{"compound": "the gas-phase reaction PCl2(OMe) → PCl2 + OMe", "method": "PBE0-D3(BJ)", "remark": "not checked against measurements", "bond dissociation enthalpy at 298 K [kJ/mol]": 341.4, "reaction entropy at 298 K and 1 bar [J/(mol K)]": 173}
{"compound": "A-type La2O3", "system": "Va_O center, charge -1, spin 1/2, on the O site with 6 La at a mean 2.73 Å, about C3v symmetry, nucleus: La with 7 O at 2.31 to 2.75 Å, 3.98 Å from the atom with the most spin, mean of 3 alike", "method": "PBEsol on HSE06 geometries", "remark": "this charge is never the stable one; the defect's images may have set the spin's place", "net spin on the atom (in its Voronoi cell) [electrons]": 0.008}
{"compound": "aqueous cleavage of the Ga-N bond of [Ga(OH)3-NH2]⁻ (a cluster model of GaN in an alkali) by acid hydrolysis with H3O⁺", "system": "3 additional explicit water molecules, 1 M etchant, hydrolysis", "method": "ωB97M-V/C-PCM//B3LYP-D4", "remark": "this method missed its lab check; includes the metal's uptake of water; the metal may hold too few waters", "Gibbs energy of the reactant complex relative to the separated reactants (25 °C) [kJ/mol]": -113.7, "Gibbs energy of the transition state relative to the separated reactants (Ga-N breaks, 25 °C) [kJ/mol]": -79.4, "Gibbs energy of the product complex relative to the separated reactants (25 °C) [kJ/mol]": -112.0}
{"compound": "rutile TiO2", "system": "Mo_Ti center", "method": "r²SCAN", "distance from the Mo atom to its nearest neighbour, O (charge +1) [Å]": 1.89, "displacement of the Mo atom from the lattice site (charge +1) [Å]": 0.02, "distance from the Mo atom to its nearest neighbour, O (charge 0) [Å]": 1.98, "displacement of the Mo atom from the lattice site (charge 0) [Å]": 0.00, "distance from the Mo atom to its nearest neighbour, O (charge -1) [Å]": 2.02, "displacement of the Mo atom from the lattice site (charge -1) [Å]": 0.00}